a parallel bilayer of MgBr2 on SnSe2 in AbC BcA stacking, sites lettered from the bottom, anions in capitals, strained to a common lattice; LDA (remark: not checked against measurements); energy relative to AbC AbC stacking: 6.30 meV per unit cell; interlayer spacing between the facing atomic planes: 3.120 Å; electrostatic potential step (vacuum above minus below): 141.9 mV; interlayer shear mode of rigid layers: 13.7 cm-1; interlayer breathing mode of rigid layers: 28.8 cm-1
SiCl(CH₃)₃ + CH₃SH → Si(CH₃)₃(SCH₃) + HCl (gas-phase protonolysis); r2SCAN-D4//ωB97X-D3(BJ); reaction enthalpy at 298 K: 49.7 kJ/mol
S/1H-MoS₂ (one S atom, pristine free-standing monolayer); r2SCAN+rVV10 (remark: barely checked against measurements); binding energy (at its deepest site, against the free atom, positive if bound): 2.00 eV
cubic boron phosphide, La dopant on a B site (La_{B}), charge +1, 1 unpaired electron, La relaxed off the site, no free-carrier scattering; r2SCAN + T-matrix and Boltzmann transport (remark: this method missed its lab check on dopants that give free carriers; leaves out scattering by the defect's spin or reorientation; rough, as it's largely extrapolated to long waves; rough, as its electronic state depends on the k-points; rough, as an atom is too loosely held to be harmonic); lattice thermal conductivity at 300 K (1e21 defects/cm³): 20.9 W/(m K)
the reaction Al(N(CH3)2)3* → Al(N(CH3)2)2* + N(CH3)2* on Al-terminated RuAl(100) precovered with 5.0 Cl per nm², 1.61 nm² cell; harmonic transition-state theory on optB88-vdW//rev-vdW-DF2 (remark: the same calculation in rev-vdW-DF2 missed its lab check on clean surfaces' barriers; the layer rearranges into a higher form than its reference, and a lower one may exist; any barrier to entering the layer is left out; may be too fast, as any rise to the separated fragments isn't counted); log10 of the reaction probability per collision from the gas (300 °C, if the layer doesn't block it): 0.0
product-side complex on the gas-phase ligand-exchange pathway from MoH₃Cl₂ + AlH₃ to MoH₄Cl + AlH₂Cl, doublet; ωB97X-D3(BJ); Al-Cl distance (bond that the reaction forms): 2.11 Å; Al-Cl Mayer bond order (bond that the reaction forms): 1.16
Sn on Si's site near the interface of SiO2 on Si0.75Ge0.25(001) strained to Si, 1.1 Å into the amorphous SiO2 from interface 1, at a site bonded to 4 O; HSE06 (remark: one site in one model; one charge is only metastable; this method missed its lab check); transition level above valence band of amorphous SiO2 (0/-2): 5.05 eV; transition level below conduction band of amorphous SiO2 (0/-2): 2.42 eV
a-Si₃N₄ carrying 4.3 F and 4.3 NH per square nanometre, surface N atom (bonded to H and 2 Si, and to Al of the adsorbate; 0.8 Å below the adsorbate-free surface's top heavy atom) beside intact adsorbed AlCl3, coverage 0.86 per nm²; r2SCAN+rVV10 (remark: one small patch, and a learned potential made the glass; the surface is metastable, as it has a lower form); bond length N-H: 1.03 Å; shortest bond length N-Si: 1.80 Å; longest bond length N-Si: 1.83 Å; bond length N-Al (to the adsorbate): 1.95 Å